Calculated properties

Rh [R-3m] by rMS-RPBEl → density of states within about 0.2 eV of the Fermi level 1.469 states/eV per atom, mean Fermi velocity 4.086 10⁵ m/s
CrNb5 [Cmmm, orthorhombic], (010)-oriented surface, 13.4 Å slab by DFT-HSE06 → density of states within about 0.2 eV of the Fermi level 0.920 states/eV per atom
FeMnB2 [Amm2, orthorhombic], (010)-oriented surface, 7.2 Å slab by r²SCAN+rVV10 → density of states within about 0.2 eV of the Fermi level 0.423 states/eV per atom, spin polarisation near the Fermi level -26.50 %, largest spin moment on one atom 3.333 μB
ScZrS [P4/nmm], (100) surface, 9.0 Å film by DFT-PBEsol → density of states within about 0.2 eV of the Fermi level 0.900 states/eV per atom
Pt2YCa [P4/mmm, tetragonal] by MS-PBEl → density of states within about 0.2 eV of the Fermi level 0.404 states/eV per atom, mean Fermi velocity 8.005 10⁵ m/s
Ga4V2Zr [I4/mmm, tetragonal] by r²SCAN+D3(BJ)-ATM → density of states within about 0.2 eV of the Fermi level 0.327 states/eV per atom
Sr2CaGa2Ge2 [Immm] by DFT-PBEsol → density of states within about 0.2 eV of the Fermi level 0.290 states/eV per atom, shear modulus (Hill average) 30.87 GPa, Young's modulus (Hill average) 75.47 GPa, Poisson's ratio (Hill average) 0.222, longitudinal speed of sound in a polycrystal 4.332 km/s, transverse speed of sound in a polycrystal 2.588 km/s
NiFeCaSi2 [I-4m2, tetragonal], (100)-oriented surface, 7.7 Å slab by DFT-PBEsol → density of states within about 0.2 eV of the Fermi level 0.642 states/eV per atom, spin polarisation near the Fermi level -4.86 %, largest spin moment on one atom 1.726 μB
AlAg3 [P-6m2, hexagonal] by HISS (remark: doubtful: the k-mesh, or the interpolation on it, may be too coarse) → density of states within about 0.2 eV of the Fermi level 0.208 states/eV per atom, mean Fermi velocity 10.69 10⁵ m/s
Pt2Au [P-3m1], (0001) surface, 20.9 Å film by DFT-r2SCAN → density of states within about 0.2 eV of the Fermi level 1.055 states/eV per atom
Ta3C2 [R-3c, rhombohedral], (10-11)-oriented surface, 6.7 Å slab by MS-B86bl → density of states within about 0.2 eV of the Fermi level 0.593 states/eV per atom
SrMgZn [P-6m2], (11-20) surface, 4.8 Å film by DFT-r2SCAN (remark: doubtful) → density of states within about 0.2 eV of the Fermi level 0.886 states/eV per atom
Nb3TiC2As2 [P3m1, trigonal] by BEEF-vdW → density of states within about 0.2 eV of the Fermi level 0.288 states/eV per atom
PtLuP [P-6m2, hexagonal], (11-20)-oriented surface, 8.1 Å slab by DFT-HSE06 → density of states within about 0.2 eV of the Fermi level 0.233 states/eV per atom
BiCdSb [P3m1, trigonal], (11-20)-oriented surface, 10.6 Å slab by DFT (LDA) (remark: doubtful) → density of states within about 0.2 eV of the Fermi level 0.415 states/eV per atom
MnP-type RhSb, (001)-oriented surface, 15.8 Å slab by DFT-PBEsol → density of states within about 0.2 eV of the Fermi level 0.400 states/eV per atom
MgIrGe [P4/nmm], (100) surface, 6.1 Å film by TM → density of states within about 0.2 eV of the Fermi level 0.524 states/eV per atom
CaZnSn [F-43m] by DFT-PBEsol → density of states within about 0.2 eV of the Fermi level 0.139 states/eV per atom, shear modulus (Hill average) 33.83 GPa, Young's modulus (Hill average) 82.89 GPa, elastic constant C11 99.95 GPa, elastic constant C12 25.35 GPa, elastic constant C44 31.70 GPa
SrBa [P-3m1, trigonal] by MS0 → density of states within about 0.2 eV of the Fermi level 1.517 states/eV per atom, mean Fermi velocity 2.200 10⁵ m/s
Sn2Ga3RhY3 [P-62m, hexagonal] by DFT (LDA) → density of states within about 0.2 eV of the Fermi level 0.343 states/eV per atom
cesium hexabromotungstate(IV) [Fm-3m, cubic], (111)-oriented surface, 12.2 Å slab by optB88-vdW → density of states within about 0.2 eV of the Fermi level 1.447 states/eV per atom
CuPt3Sc3Ge2 [P-62m, hexagonal] by DFT-PBEsol → density of states within about 0.2 eV of the Fermi level 0.524 states/eV per atom, shear modulus (Hill average) 67.28 GPa, Young's modulus (Hill average) 176.7 GPa, elastic constant C11 261.7 GPa, elastic constant C12 113.0 GPa, elastic constant C13 120.2 GPa
SnAlTi4C2 [P-6m2, hexagonal], (11-20)-oriented surface, 6.2 Å slab by DFT-r2SCAN → density of states within about 0.2 eV of the Fermi level 0.717 states/eV per atom
Ni2PdFe2Mn, (110)-oriented film, slab thickness of about 7 Å by mBEEF → density of states within about 0.2 eV of the Fermi level 0.679 states/eV per atom, spin polarisation near the Fermi level -54.27 %, largest spin moment on one atom 4.221 μB